Simulation summary

Compound & Space group & Method & Result \\
\hline
Sr2Ti2O5 & Cc, monoclinic & r²SCAN+U & minimum titanium–oxygen bond distance d_min 1.91 angstrom; minimum strontium–oxygen bond distance d_min 2.48 angstrom \\
Tl3Bi2PuSe6 & C2/m, monoclinic & r²SCAN+rVV10 & hull distance 2 meV per atom; energy of cohesion 3.47 eV/atom; calculated density 8.15 g/cm3; DFT+SOC formation energy -0.709 eV/atom \\
Ti2AgN & Pmmn, orthorhombic & DFT-r2SCAN & calculated bandgap energy 0.00 eV \\
Np3CmO8 & P-1, triclinic & r²SCAN+U & hull distance 15 meV per atom; calculated density 11.21 g/cm3; total magnetization 15 μB per formula unit \\
MoCo2 & Cmcm, orthorhombic & DFT-r2SCAN & electric field gradient (EFG) Vzz at molybdenum nuclei 1.45 ×10²¹ V/m²; EFG asymmetry (Mo) 0.15; magnitude of e²qQ/h at the Mo site 0.773 MHz; Mo NQR frequency ν_NQR (highest line) 0.231 MHz \\
Cs2K3TlCl6 & C2/m, monoclinic & r²SCAN+rVV10 & effective mass of holes in a direction inclined at 19° to [10−1] 3.2 m_0; effective mass of holes in a direction inclined at 23° to [101] 5.7 m_0; mh* (∥ b) 8.9 m_0 \\
Hf4Co3Rh & R-3m & DFT-r2SCAN & mean Hf Bader volume 13.9 Å3; mean Co Bader volume 17.4 Å3; mean Rh Bader volume 22.5 Å3 \\
TiPd6Al & P4/mmm, tetragonal & DFT-r2SCAN & ΔHf -0.66 eV/atom \\
RbCaBrCl2 & P4mm, tetragonal & r²SCAN + SOC & magnitude of the valence-band spin splitting 0.00 meV; conduction-electron spin splitting 0.00 meV \\
C2H6NI2 & P-1 & r²SCAN+rVV10 & ΔHf -0.24 eV/atom \\
ErIrGe & Pnma, orthorhombic & DFT-r2SCAN & ħω_p (intraband, unscreened) 2.64 eV; minimum unscreened plasma energy over polarizations 2.14 eV; lowest plasmon energy ħω_pl 17.80 eV; solar absorptance at zero transmittance 53 %; visible transmittance T_vis at a film thickness of 10 nm 31 %; width of the hyperbolic region 0.00 eV \\
SmAuSn & P63mc, hexagonal & DFT-r2SCAN & L* (CIELAB colour) 81; a* (CIELAB colour) -2; CIELAB b* (+ yellow, − blue) 4; C*ab 4 \\
BaSiTe3 & P-1, triclinic & r²SCAN+rVV10 & shear modulus 10.9 GPa; modulus of elasticity 27.4 GPa; Poisson ratio 0.26; calculated density 5.11 g/cm3; bulk modulus 17.4 GPa; universal anisotropy index (5G_V/GR + KV/KR − 6) 1.8 \\
C12H16Cl4N2Pd & C2/m, monoclinic & r²SCAN+rVV10 & hull distance 138 meV per atom; energy of cohesion 4.50 eV/atom; calculated density 1.85 g/cm3 \\
La12ScSn3 & P4/mmm, tetragonal & DFT-r2SCAN & La 5d orbital occupancy per atom 2.3; La 5d-band center vs. EF (occupied states) -1.14 eV; La 4f orbital occupancy per atom 0.1; La 4f-band center vs. EF (occupied states) -0.81 eV; Sc 3d orbital occupancy per atom 1.5; Sc 3d-band center vs. EF (occupied states) -0.67 eV \\
C16H17ClO2Sn & Cc, monoclinic & r²SCAN+rVV10 & m* of holes at 8° from the c-axis 9.4 m_0; mh* (∥ b) 26 m_0; hole effective mass at 8° from the normal to the bc plane 46 m_0 \\
AuZnIn & F-43m & DFT-r2SCAN & Au 5d PDOS at EF (states/eV/Au atom) 0.072; Zn 3d PDOS at EF (states/eV/Zn atom) 0.007; In 5s PDOS at EF (states/eV/In atom) 0.092; In 5p PDOS at EF (states/eV/In atom) 0.54 \\
Zn3Ga2Sn & C2/m, monoclinic & DFT-r2SCAN & ħω_p (intraband, unscreened) 7.17 eV; minimum unscreened plasma energy over polarizations 5.98 eV; lowest plasmon energy ħω_pl 13.07 eV; LSPR quality factor −ε′/ε″ (λ = 633 nm) 1.2; solar absorptance at zero transmittance 17 %; visible transmittance T_vis at a film thickness of 10 nm 12 % \\
PuCuZnP2 & P3m1, trigonal & DFT-r2SCAN & magnetic moment 0.00 μB per atom \\
Ba2Pb & Pnma & r²SCAN shifted to the HSE06 gap & long-wavelength refractive index 4.17; high-frequency dielectric constant 17.4; refractive index n (λ = 589 nm) 3.00; birefringence in the long-wavelength limit 0.096; birefringence value (Δn) at λ = 589 nm 0.277; E_onset (direct absorption, α = 1/μm) 0.41 eV \\
Fe2Pd5Au2 & C2/m, monoclinic & DFT-r2SCAN & minimum iron–palladium bond distance d_min 2.65 angstrom; Au–Au nearest-neighbor distance 2.72 angstrom; Pd–Pd nearest-neighbor distance 2.74 angstrom \\
CaYIrPd & F-43m & DFT-r2SCAN & Y 4d orbital occupancy per atom 2.1; Y 4d-band center vs. EF (occupied states) -2.39 eV; Ir 5d orbital occupancy per atom 8.4; Ir 5d-band center vs. EF (occupied states) -1.94 eV; Pd 4d orbital occupancy per atom 9.5; Pd 4d-band center vs. EF (occupied states) -2.96 eV \\
Mg3Pd2Ga2 & R-3m & DFT-r2SCAN & magnitude of e²qQ/h at the Ga site 39.6 MHz; Ga NQR frequency ν_NQR (highest line) 19.8 MHz \\
CaP & P-62m, hexagonal & DFT-r2SCAN & energy offset between the first and second valence bands 0.00 eV \\